Computed values

A native aluminum interstitial in Al3Ni (Pnma) (lowest-energy non-dumbbell interstitial found, in an open site) was studied in r2SCAN + dilute-defect thermodynamics (remark: not checked against measurements), where its effective formation energy at 300 °C in the stoichiometric crystal equals 2.39 eV, its Arrhenius formation energy at 300 °C in Al-rich material (0.2 at.% excess Al) equals 2.02 eV and its Arrhenius formation energy at 300 °C in Ni-rich material (0.2 at.% excess Ni) equals 2.67 eV.
Within r2SCAN + dilute-defect thermodynamics, a hafnium antisite on the silicon site in Hf2Si (dihafnium silicide) (I4/mcm) (remark: not checked against measurements) is found to have an effective formation energy at 300 °C in the stoichiometric crystal of 3.92 eV, an Arrhenius formation energy at 300 °C in Hf-rich material (0.2 at.% excess Hf) of -0.01 eV and an Arrhenius formation energy at 300 °C in Si-rich material (0.2 at.% excess Si) of 6.62 eV.
Within RPBE + dilute-defect thermodynamics, a palladium antisite on the silicon site in Pd2Si (dipalladium silicide) (P-62m) (1-fold Wyckoff position with -62m site symmetry) (remark: not checked against measurements; the crystal distorts easily, so it may depend on the cell) is found to have an effective formation energy at 300 °C in the stoichiometric crystal of 3.25 eV, an Arrhenius formation energy at 300 °C in Pd-rich material (0.2 at.% excess Pd) of 1.80 eV and an Arrhenius formation energy at 300 °C in Si-rich material (0.2 at.% excess Si) of 4.07 eV.
A native aluminum interstitial in NiAl (nickel monoaluminide) (Pm-3m) (Al-Al dumbbell on the Al site, approximately along ⟨01-1⟩) was studied in r2SCAN + dilute-defect thermodynamics (remark: not checked against measurements), where its effective formation energy at 300 °C in the stoichiometric crystal equals 5.94 eV, its Arrhenius formation energy at 300 °C in Al-rich material (0.2 at.% excess Al) equals 5.25 eV and its Arrhenius formation energy at 300 °C in Ni-rich material (0.2 at.% excess Ni) equals 6.28 eV.
Within RPBE + dilute-defect thermodynamics, an aluminum monovacancy in Zr4Al3 (P6/mmm) (remark: the same calculation in r2SCAN missed its lab check on diffusion in compounds) is found to have an effective formation energy at 300 °C in the stoichiometric crystal of 1.91 eV, an Arrhenius formation energy at 300 °C in Al-rich material (0.2 at.% excess Al) of 2.72 eV and an Arrhenius formation energy at 300 °C in Zr-rich material (0.2 at.% excess Zr) of 1.09 eV.
Within RPBE + dilute-defect thermodynamics, a native aluminum interstitial in Re2Al (I4/mmm) ((Al-Re)_Re dumbbell interstitial, roughly ∥ ⟨01-1⟩) (remark: not checked against measurements) is found to have an effective formation energy at 300 °C in the stoichiometric crystal of 7.16 eV, an Arrhenius formation energy at 300 °C in Al-rich material (0.2 at.% excess Al) of 6.28 eV and an Arrhenius formation energy at 300 °C in Re-rich material (0.2 at.% excess Re) of 8.04 eV.
An aluminum antisite on the gold site in AuAl2 (gold dialuminide) (Fm-3m) was studied in r2SCAN + dilute-defect thermodynamics (remark: not checked against measurements), where its effective formation energy at 300 °C in the stoichiometric crystal equals 1.41 eV, its Arrhenius formation energy at 300 °C in Al-rich material (0.2 at.% excess Al) equals 0.00 eV and its Arrhenius formation energy at 300 °C in Au-rich material (0.2 at.% excess Au) equals 2.82 eV.
Within PBEsol + dilute-defect thermodynamics, a palladium antisite on the silicon site in PdSi (palladium monosilicide) (Pnma) (remark: not checked against measurements) is found to have an effective formation energy at 300 °C in the stoichiometric crystal of 1.60 eV, an Arrhenius formation energy at 300 °C in Pd-rich material (0.2 at.% excess Pd) of -0.02 eV and an Arrhenius formation energy at 300 °C in Si-rich material (0.2 at.% excess Si) of 3.26 eV.
Within r2SCAN + dilute-defect thermodynamics, an aluminum antisite on the yttrium site in Al3Y (P6_3/mmc) (remark: not checked against measurements) is found to have an effective formation energy at 300 °C in the stoichiometric crystal of 1.63 eV, an Arrhenius formation energy at 300 °C in Al-rich material (0.2 at.% excess Al) of 0.00 eV and an Arrhenius formation energy at 300 °C in Y-rich material (0.2 at.% excess Y) of 4.61 eV.
Within PBEsol + dilute-defect thermodynamics, Al on V's site in Al3V (I4/mmm) (D022 structure) (remark: not checked against measurements) is found to have an effective formation energy at 300 °C in the stoichiometric crystal of 1.89 eV, an Arrhenius formation energy at 300 °C in Al-rich material (0.2 at.% excess Al) of 0.20 eV and an Arrhenius formation energy at 300 °C in V-rich material (0.2 at.% excess V) of 3.15 eV.
Within RPBE + dilute-defect thermodynamics, Sc vacancy in Al2Sc (Fd-3m) (remark: the same calculation in r2SCAN missed its lab check on diffusion in compounds) is found to have an effective formation energy at 300 °C in the stoichiometric crystal of 1.83 eV, an Arrhenius formation energy at 300 °C in Al-rich material (0.2 at.% excess Al) of 0.92 eV and an Arrhenius formation energy at 300 °C in Sc-rich material (0.2 at.% excess Sc) of 2.75 eV.
Within PBEsol + dilute-defect thermodynamics, Si vacancy in TiSi (Pnma) (remark: the same calculation in r2SCAN missed its lab check on diffusion in compounds) is found to have an effective formation energy at 300 °C in the stoichiometric crystal of 2.38 eV, an Arrhenius formation energy at 300 °C in Si-rich material (0.2 at.% excess Si) of 4.07 eV and an Arrhenius formation energy at 300 °C in Ti-rich material (0.2 at.% excess Ti) of 0.72 eV.
An aluminum monovacancy in Zr3Al (Pm-3m) was studied in r2SCAN + dilute-defect thermodynamics (remark: this method missed its lab check on diffusion in compounds), where its effective formation energy at 300 °C in the stoichiometric crystal equals 2.39 eV, its Arrhenius formation energy at 300 °C in Al-rich material (0.2 at.% excess Al) equals 3.04 eV and its Arrhenius formation energy at 300 °C in Zr-rich material (0.2 at.% excess Zr) equals 1.75 eV.
An aluminum antisite on the nickel site in Ni5Al3 (Cmmm) (4-fold Wyckoff position with 2mm symmetry, in the setting with a < b) was studied in r2SCAN + dilute-defect thermodynamics (remark: not checked against measurements), where its effective formation energy at 300 °C in the stoichiometric crystal equals 1.56 eV, its Arrhenius formation energy at 300 °C in Al-rich material (0.2 at.% excess Al) equals 1.13 eV and its Arrhenius formation energy at 300 °C in Ni-rich material (0.2 at.% excess Ni) equals 1.99 eV.
Within r2SCAN + dilute-defect thermodynamics, a native silicon interstitial in VSi2 (vanadium disilicide) (P6_222) (lowest-energy non-dumbbell interstitial found, in an open site) (remark: not checked against measurements) is found to have an effective formation energy at 300 °C in the stoichiometric crystal of 4.56 eV, an Arrhenius formation energy at 300 °C in Si-rich material (0.2 at.% excess Si) of 3.52 eV and an Arrhenius formation energy at 300 °C in V-rich material (0.2 at.% excess V) of 5.25 eV.
A copper monovacancy in CuAl2 (copper dialuminide) (I4/mcm) was studied in PBEsol + dilute-defect thermodynamics (remark: the same calculation in r2SCAN missed its lab check on diffusion in compounds), where its effective formation energy at 300 °C in the stoichiometric crystal equals 0.84 eV, its Arrhenius formation energy at 300 °C in Al-rich material (0.2 at.% excess Al) equals 0.38 eV and its Arrhenius formation energy at 300 °C in Cu-rich material (0.2 at.% excess Cu) equals 1.30 eV.
A calcium antisite on the aluminum site in Al4Ca (I4/mmm) (4-fold Wyckoff position with 4mm site symmetry) was studied in r2SCAN + dilute-defect thermodynamics (remark: not checked against measurements), where its effective formation energy at 300 °C in the stoichiometric crystal equals 3.47 eV, its Arrhenius formation energy at 300 °C in Al-rich material (0.2 at.% excess Al) equals 4.44 eV and its Arrhenius formation energy at 300 °C in Ca-rich material (0.2 at.% excess Ca) equals 0.63 eV.
A silicon monovacancy in HfSi2 (hafnium disilicide) (Cmcm) (Wyckoff multiplicity 4, site symmetry m2m, lowest such form found) was studied in PBEsol + dilute-defect thermodynamics (remark: the same calculation in r2SCAN missed its lab check on diffusion in compounds), where its effective formation energy at 300 °C in the stoichiometric crystal equals 0.83 eV, its Arrhenius formation energy at 300 °C in Hf-rich material (0.2 at.% excess Hf) equals 0.00 eV and its Arrhenius formation energy at 300 °C in Si-rich material (0.2 at.% excess Si) equals 1.24 eV.
A rhodium monovacancy in RhAl (rhodium aluminide) (Pm-3m) was studied in PBEsol + dilute-defect thermodynamics (remark: the same calculation in r2SCAN missed its lab check on diffusion in compounds), where its effective formation energy at 300 °C in the stoichiometric crystal equals 0.93 eV, its Arrhenius formation energy at 300 °C in Al-rich material (0.2 at.% excess Al) equals 0.00 eV and its Arrhenius formation energy at 300 °C in Rh-rich material (0.2 at.% excess Rh) equals 1.89 eV.
An aluminum antisite on the osmium site in Os2Al3 (I4/mmm) was studied in RPBE + dilute-defect thermodynamics (remark: not checked against measurements; uses lower magnetic states in which it wasn't relaxed), where its effective formation energy at 300 °C in the stoichiometric crystal equals 1.28 eV, its Arrhenius formation energy at 300 °C in Al-rich material (0.2 at.% excess Al) equals 0.00 eV and its Arrhenius formation energy at 300 °C in Os-rich material (0.2 at.% excess Os) equals 2.57 eV.
A calcium antisite on the aluminum site in Al2Ca (Fd-3m) was studied in PBEsol + dilute-defect thermodynamics (remark: not checked against measurements), where its effective formation energy at 300 °C in the stoichiometric crystal equals 1.64 eV, its Arrhenius formation energy at 300 °C in Al-rich material (0.2 at.% excess Al) equals 2.97 eV and its Arrhenius formation energy at 300 °C in Ca-rich material (0.2 at.% excess Ca) equals 0.00 eV.
A native lanthanum interstitial in Al2La (Fd-3m) (lowest-energy non-dumbbell interstitial found, in an open site) was studied in RPBE + dilute-defect thermodynamics (remark: not checked against measurements), where its effective formation energy at 300 °C in the stoichiometric crystal equals 5.53 eV, its Arrhenius formation energy at 300 °C in Al-rich material (0.2 at.% excess Al) equals 6.57 eV and its Arrhenius formation energy at 300 °C in La-rich material (0.2 at.% excess La) equals 4.37 eV.
Within PBEsol + dilute-defect thermodynamics, a silicon monovacancy in RhSi (rhodium monosilicide) (P2_13) (remark: the same calculation in r2SCAN missed its lab check on diffusion in compounds) is found to have an effective formation energy at 300 °C in the stoichiometric crystal of 1.32 eV, an Arrhenius formation energy at 300 °C in Rh-rich material (0.2 at.% excess Rh) of 0.32 eV and an Arrhenius formation energy at 300 °C in Si-rich material (0.2 at.% excess Si) of 2.63 eV.
Interstitial Al in Al3Sc (Pm-3m) (Al-Al dumbbell on Al's site, oriented about ⟨100⟩) was studied in r2SCAN + dilute-defect thermodynamics (remark: not checked against measurements), where its effective formation energy at 300 °C in the stoichiometric crystal equals 3.17 eV, its Arrhenius formation energy at 300 °C in Al-rich material (0.2 at.% excess Al) equals 2.74 eV and its Arrhenius formation energy at 300 °C in Sc-rich material (0.2 at.% excess Sc) equals 3.61 eV.
Within RPBE + dilute-defect thermodynamics, a native silicon interstitial in YSi (yttrium monosilicide) (Cmcm) (lowest-energy non-dumbbell interstitial found, in an open site) (remark: not checked against measurements) is found to have an effective formation energy at 300 °C in the stoichiometric crystal of 2.93 eV, an Arrhenius formation energy at 300 °C in Si-rich material (0.2 at.% excess Si) of 1.68 eV and an Arrhenius formation energy at 300 °C in Y-rich material (0.2 at.% excess Y) of 4.86 eV.
Within RPBE + dilute-defect thermodynamics, an aluminum monovacancy in Al3Ta (tantalum trialuminide) (I4/mmm) (site with mult. 2, site symm. 4/mmm, Al3Ti-type (D0_22) structure) (remark: the same calculation in r2SCAN missed its lab check on diffusion in compounds) is found to have an effective formation energy at 300 °C in the stoichiometric crystal of 1.34 eV, an Arrhenius formation energy at 300 °C in Al-rich material (0.2 at.% excess Al) of 1.73 eV and an Arrhenius formation energy at 300 °C in Ta-rich material (0.2 at.% excess Ta) of 1.05 eV.
Within r2SCAN + dilute-defect thermodynamics, a cobalt monovacancy in CoSi (cobalt monosilicide) (P2_13) (remark: this method missed its lab check on diffusion in compounds) is found to have an effective formation energy at 300 °C in the stoichiometric crystal of 1.10 eV, an Arrhenius formation energy at 300 °C in Co-rich material (0.2 at.% excess Co) of 1.65 eV and an Arrhenius formation energy at 300 °C in Si-rich material (0.2 at.% excess Si) of 0.00 eV.
Within PBEsol + dilute-defect thermodynamics, a lutetium antisite on the silicon site in LuSi (lutetium monosilicide) (Cmcm) (remark: not checked against measurements) is found to have an effective formation energy at 300 °C in the stoichiometric crystal of 4.56 eV, an Arrhenius formation energy at 300 °C in Lu-rich material (0.2 at.% excess Lu) of 0.01 eV and an Arrhenius formation energy at 300 °C in Si-rich material (0.2 at.% excess Si) of 7.10 eV.
Within r2SCAN + dilute-defect thermodynamics, a native palladium interstitial in Pd2Al3 (P-3m1) (lowest-energy non-dumbbell interstitial found, in an open site) (remark: not checked against measurements) is found to have an effective formation energy at 300 °C in the stoichiometric crystal of 0.60 eV, an Arrhenius formation energy at 300 °C in Al-rich material (0.2 at.% excess Al) of 0.95 eV and an Arrhenius formation energy at 300 °C in Pd-rich material (0.2 at.% excess Pd) of 0.00 eV.
Within PBEsol + dilute-defect thermodynamics, Al on Hf's site in HfAl (Cmcm) (remark: not checked against measurements) is found to have an effective formation energy at 300 °C in the stoichiometric crystal of 1.17 eV, an Arrhenius formation energy at 300 °C in Al-rich material (0.2 at.% excess Al) of 0.00 eV and an Arrhenius formation energy at 300 °C in Hf-rich material (0.2 at.% excess Hf) of 2.35 eV.
Within RPBE + dilute-defect thermodynamics, an aluminum antisite on the niobium site in Al3Nb (niobium trialuminide) (I4/mmm) (Al3Ti-type structure) (remark: not checked against measurements) is found to have an effective formation energy at 300 °C in the stoichiometric crystal of 2.61 eV, an Arrhenius formation energy at 300 °C in Al-rich material (0.2 at.% excess Al) of 0.45 eV and an Arrhenius formation energy at 300 °C in Nb-rich material (0.2 at.% excess Nb) of 4.23 eV.
Within RPBE + dilute-defect thermodynamics, a native tantalum interstitial in TaSi2 (tantalum disilicide) (P6_222) ((Ta-Si)_Si dumbbell interstitial, roughly ∥ ⟨1-22⟩) (remark: not checked against measurements) is found to have an effective formation energy at 300 °C in the stoichiometric crystal of 6.61 eV, an Arrhenius formation energy at 300 °C in Si-rich material (0.2 at.% excess Si) of 8.38 eV and an Arrhenius formation energy at 300 °C in Ta-rich material (0.2 at.% excess Ta) of 4.55 eV.